compound	case	method	result
Mg–Se pair (neutral atoms, isolated)	sign convention: + for a positive Se end, state: lowest found	scalar-relativistic r2SCAN	electric dipole moment μ(r = 0.2 Å) -0.59 D; electric dipole moment μ(r = 0.25 Å) -0.53 D; electric dipole moment μ(r = 0.3 Å) 0.25 D; electric dipole moment μ(r = 0.35 Å) 1.49 D; electric dipole moment μ(r = 0.4 Å) 1.74 D; electric dipole moment μ(r = 0.45 Å) 2.27 D
gaseous Zn(tmeda)(C3H9SiTe)2 (C3H9SiTe has SMILES C[Si](C)(C)[Te-])	from the crystal with space group P21/c, 4 formula units per primitive cell, an ordered model of a disordered crystal	rev-vdW-DF2	dipole moment magnitude 6.11 D; average length of the Zn–Te bonds 2.571 Å; average length of the Zn–N bonds 2.268 Å
an isolated pair of neutral He and Mg atoms	lowest electronic state found, positive if the Mg end is positive	scalar-relativistic r2SCAN	electric dipole moment μ(r = 2 Å) -2.24 D; electric dipole moment μ(r = 2.2 Å) -1.73 D; electric dipole moment μ(r = 2.4 Å) -1.29 D; electric dipole moment μ(r = 2.6 Å) -0.93 D; electric dipole moment μ(r = 2.8 Å) -0.67 D; electric dipole moment μ(r = 3 Å) -0.47 D
gaseous TaF5(OMe2)	name: (dimethyl ether)pentafluorotantalum	ωB97M-V without VV10//ωB97X-D3(BJ)	permanent electric dipole moment 5.35 D
gaseous Hf(OC6H5)(CH3O)3	-	ωB97X-D3(BJ)	magnitude of the dipole moment 1.90 D
gaseous V(NtBu)Br3	-	PBE0-D3(BJ)	total dipole moment 4.02 D; energy of the highest-lying occupied molecular orbital -7.89 eV; calculated energy difference between the LUMO and the HOMO 4.56 eV; ZPE 341.4 kJ mol⁻¹; standard-state entropy at 298 K 490 J/(mol K); strongest IR band position (harmonic) 1319 cm⁻¹
Ba–Au pair (neutral atoms, isolated)	sign convention: + for a positive Au end, state: lowest found	scalar-relativistic r2SCAN	electric dipole moment μ(r = 0.4 Å) -3.91 D; electric dipole moment μ(r = 0.45 Å) -2.94 D; electric dipole moment μ(r = 0.5 Å) -0.75 D; electric dipole moment μ(r = 0.6 Å) -2.32 D; electric dipole moment μ(r = 0.7 Å) -1.77 D; electric dipole moment μ(r = 0.8 Å) 1.80 D
Co–Ni pair (neutral atoms, isolated)	sign convention: + for a positive Ni end, state: lowest found	scalar-relativistic r2SCAN	electric dipole moment μ(r = 1.2 Å) -0.11 D; electric dipole moment μ(r = 1.3 Å) -0.29 D; electric dipole moment μ(r = 1.4 Å) -0.40 D; electric dipole moment μ(r = 1.5 Å) -0.38 D; electric dipole moment μ(r = 1.6 Å) -0.31 D; electric dipole moment μ(r = 1.8 Å) -0.26 D
gaseous AgCl(vtms)	vtms: vinyltrimethylsilane	PBE0-D3(BJ)	total dipole moment 7.30 D; energy of the highest-lying occupied molecular orbital -7.15 eV; calculated energy difference between the LUMO and the HOMO 5.32 eV; ZPE 409.2 kJ mol⁻¹; standard-state entropy at 298 K 487 J/(mol K); strongest IR band position (harmonic) 865 cm⁻¹
gaseous YOF	name: fluorooxoyttrium	ωB97M-V without VV10//ωB97X-D3(BJ)	permanent electric dipole moment 7.79 D
gaseous TiCpF2	name: (cyclopentadienyl)difluorotitanium	ωB97M-V without VV10//ωB97X-D3(BJ)	permanent electric dipole moment 2.74 D
gaseous W(HCOO)Cl4	-	ωB97X-D3(BJ)	magnitude of the dipole moment 1.97 D
gaseous GaCl(NEtMe)	name: chloro(ethylmethylamido)gallium	ωB97M-V without VV10//ωB97X-D3(BJ)	permanent electric dipole moment 3.06 D
H–P pair (neutral atoms, isolated)	sign convention: + for a positive P end, state: lowest found	scalar-relativistic r2SCAN	electric dipole moment μ(r = 0.05 Å) -0.23 D; electric dipole moment μ(r = 0.07 Å) -0.41 D; electric dipole moment μ(r = 0.1 Å) -0.63 D; electric dipole moment μ(r = 0.125 Å) -0.74 D; electric dipole moment μ(r = 0.15 Å) -0.79 D; electric dipole moment μ(r = 0.2 Å) -0.78 D
gaseous SiMe3(tBu)	-	PBE0-D3(BJ)	total dipole moment 0.14 D; energy of the highest-lying occupied molecular orbital -7.33 eV; calculated energy difference between the LUMO and the HOMO 7.08 eV; ZPE 609.6 kJ mol⁻¹; standard-state entropy at 298 K 443 J/(mol K); strongest IR band position (harmonic) 866 cm⁻¹
gaseous [ZnHI]2	-	PBE0-D3(BJ)	total dipole moment 0.01 D; energy of the highest-lying occupied molecular orbital -7.83 eV; calculated energy difference between the LUMO and the HOMO 6.62 eV; ZPE 37.0 kJ mol⁻¹; standard-state entropy at 298 K 395 J/(mol K); strongest IR band position (harmonic) 1934 cm⁻¹
gaseous Pb(NH2)4	-	PBE0-D3(BJ)	total dipole moment 0.03 D; energy of the highest-lying occupied molecular orbital -7.30 eV; calculated energy difference between the LUMO and the HOMO 5.65 eV; ZPE 263.7 kJ mol⁻¹; standard-state entropy at 298 K 417 J/(mol K); strongest IR band position (harmonic) 516 cm⁻¹
Fe–Pb pair (neutral atoms, isolated)	sign convention: + for a positive Pb end, state: lowest found	scalar-relativistic r2SCAN	electric dipole moment μ(r = 2.4 Å) -0.99 D
Ga–Br pair (neutral atoms, isolated)	sign convention: + for a positive Br end, state: lowest found	scalar-relativistic r2SCAN	electric dipole moment μ(r = 1.2 Å) 2.84 D; electric dipole moment μ(r = 1.3 Å) 2.85 D; electric dipole moment μ(r = 1.4 Å) 2.74 D; electric dipole moment μ(r = 1.5 Å) 2.52 D; electric dipole moment μ(r = 1.6 Å) 2.19 D; electric dipole moment μ(r = 1.8 Å) 1.26 D
gaseous EtCp	name: ethylcyclopentadienyl radical	ωB97M-V without VV10//ωB97X-D3(BJ)	permanent electric dipole moment 0.77 D
Rb–Zr pair (neutral atoms, isolated)	sign convention: + for a positive Zr end, state: lowest found	scalar-relativistic r2SCAN	electric dipole moment μ(r = 0.7 Å) -0.98 D; electric dipole moment μ(r = 0.8 Å) -0.95 D; electric dipole moment μ(r = 0.9 Å) -0.65 D; electric dipole moment μ(r = 1 Å) -0.25 D; electric dipole moment μ(r = 1.1 Å) -0.86 D; electric dipole moment μ(r = 1.2 Å) -0.52 D
Ge–Nb pair (neutral atoms, isolated)	sign convention: + for a positive Nb end, state: lowest found	scalar-relativistic r2SCAN	electric dipole moment μ(r = 0.7 Å) 4.21 D; electric dipole moment μ(r = 0.8 Å) 4.46 D; electric dipole moment μ(r = 0.9 Å) 4.43 D; electric dipole moment μ(r = 1 Å) 4.18 D; electric dipole moment μ(r = 1.1 Å) 3.85 D; electric dipole moment μ(r = 1.2 Å) 1.83 D
gaseous LaCl2(NMe2)	-	PBE0-D3(BJ)	total dipole moment 3.70 D; energy of the highest-lying occupied molecular orbital -6.73 eV; calculated energy difference between the LUMO and the HOMO 4.78 eV; ZPE 216.0 kJ mol⁻¹; standard-state entropy at 298 K 426 J/(mol K); strongest IR band position (harmonic) 2974 cm⁻¹
gaseous RhH(CH2CHCH2)Cl(CO)	-	ωB97X-D3(BJ)	magnitude of the dipole moment 5.54 D